First-principles data

Within GGA-PBE, Mg2PtGa (space group F-43m) is found to have a formation energy of -0.5 eV/atom. AlInPSb (space group #25) (under uniaxial strain of +2.25% in the [100] direction, other dimensions fixed) was studied in optB88-vdW, where its energy relative to the unstrained cell equals 4.280 meV/atom and its uniaxial stress, positive in tension equals 2.091 GPa.